{"formula": "gaseous InCl3(OH2)⁺", "case": "doublet, cation of: aquatrichloroindium", "xc": "ωB97X-D3(BJ)", "shortest distance from the central indium atom to a ligand chlorine atom [Å]": 2.237, "maximum centre-to-ligand In–Cl distance [Å]": 2.383, "internuclear separation R(In–O) [Å]": 2.195, "minimum bond angle θ(Cl–In–Cl) [°]": 68, "maximum bond angle θ(Cl-In-Cl) [°]": 139, "smallest Cl–In–O bond angle [°]": 100}
{"formula": "gaseous InCl2(dmp)⁻", "case": "doublet, anion of: dichloro(3-dimethylaminopropyl)indium", "xc": "ωB97X-D3(BJ)", "shortest distance from the central indium atom to a ligand chlorine atom [Å]": 2.494, "maximum centre-to-ligand In–Cl distance [Å]": 2.510, "central atom–ligand distance d(In–C) [Å]": 2.208, "internuclear separation R(In–N) [Å]": 2.838, "smallest C–In–Cl bond angle [°]": 101, "largest ∠C–In–Cl [°]": 103}
{"formula": "gaseous InCl3(NCMe)⁻", "case": "doublet, in loosely held pieces, anion of: (acetonitrile)trichloroindium", "xc": "ωB97X-D3(BJ)", "shortest In–Cl distance [Å]": 2.428, "internuclear separation R(In–N) [Å]": 6.521}
{"formula": "gaseous InCl2(OMe)", "xc": "PBE0-D3(BJ)", "shortest In-Cl bond length (center to ligand) [Å]": 2.292, "longest In-Cl bond length, centre to ligand [Å]": 2.310, "distance from the central In to the ligand O atom [Å]": 1.957, "intrinsic atomic orbital (IAO) charge of the central In atom [e]": 1.15, "q_Bader(In), central atom [e]": 1.70}
{"formula": "gaseous InCl3(OH2)", "xc": "PBE0-D3(BJ)", "shortest In-Cl bond length (center to ligand) [Å]": 2.304, "longest In-Cl bond length, centre to ligand [Å]": 2.326, "distance from the central In to the ligand O atom [Å]": 2.297, "intrinsic atomic orbital (IAO) charge of the central In atom [e]": 1.01, "q_Bader(In), central atom [e]": 1.70}